When Cs3Ag3P2 [No. 166] is calculated with PBEsol, with HSE06's band energies, the μ(m*_DOS/m_0)^(3/2) for holes is 41 cm² V⁻¹ s⁻¹ and the μ_h ⊥ c (tetragonal, trigonal or hexagonal) is 5 cm² V⁻¹ s⁻¹. When SrMg2P2 [No. 164] is calculated with PBEsol, with HSE06's band energies, the μ(m*_DOS/m_0)^(3/2) for holes is 59 cm² V⁻¹ s⁻¹ and the μ_h ⊥ c (tetragonal, trigonal or hexagonal) is 48 cm² V⁻¹ s⁻¹. When CuPN2 [I-42d] is calculated with PBEsol, with HSE06's band energies, the μ(m*_DOS/m_0)^(3/2) for holes is 200 cm² V⁻¹ s⁻¹ and the μ_h ⊥ c (tetragonal, trigonal or hexagonal) is 12 cm² V⁻¹ s⁻¹. When Cd4BeTe5 [No. 82] is calculated with PBEsol, with HSE06's band energies, the μ(m*_DOS/m_0)^(3/2) for holes is 62 cm² V⁻¹ s⁻¹ and the μ_h ⊥ c (tetragonal, trigonal or hexagonal) is 110 cm² V⁻¹ s⁻¹. When Ag4HfTe4 [No. 121] is calculated with PBEsol, with HSE06's band energies, the μ(m*_DOS/m_0)^(3/2) for holes is 120 cm² V⁻¹ s⁻¹ and the μ_h ⊥ c (tetragonal, trigonal or hexagonal) is 110 cm² V⁻¹ s⁻¹. When Cd2SnSe4 [I-4] is calculated with PBEsol, with HSE06's band energies, the μ(m*_DOS/m_0)^(3/2) for holes is 28 cm² V⁻¹ s⁻¹ and the μ_h ⊥ c (tetragonal, trigonal or hexagonal) is 76 cm² V⁻¹ s⁻¹. When SbSe2 [No. 12] is calculated with PBEsol, with HSE06's band energies (remark: not converged), the μ(m*_DOS/m_0)^(3/2) for holes is 90 cm² V⁻¹ s⁻¹. We ran PBEsol, with HSE06's band energies on K3Ag3P2 [R-3m] and found that its μ(m*_DOS/m_0)^(3/2) for holes is 28 cm² V⁻¹ s⁻¹ and its μ_h ⊥ c (tetragonal, trigonal or hexagonal) is 34 cm² V⁻¹ s⁻¹. We ran PBEsol, with HSE06's band energies on AgZn2InTe4 [No. 121] and found that its μ(m*_DOS/m_0)^(3/2) for holes is 53 cm² V⁻¹ s⁻¹ and its μ_h ⊥ c (tetragonal, trigonal or hexagonal) is 230 cm² V⁻¹ s⁻¹. We ran PBEsol, with HSE06's band energies on chalcopyrite ZnGeP2 [I-42d] and found that its μ(m*_DOS/m_0)^(3/2) for holes is 160 cm² V⁻¹ s⁻¹ and its μ_h ⊥ c (tetragonal, trigonal or hexagonal) is 440 cm² V⁻¹ s⁻¹. When CaGeF6 [No. 148] is calculated with PBEsol, with HSE06's band energies, the μ(m*_DOS/m_0)^(3/2) for holes is 7 cm² V⁻¹ s⁻¹ and the μ_h ⊥ c (tetragonal, trigonal or hexagonal) is 0.0 cm² V⁻¹ s⁻¹.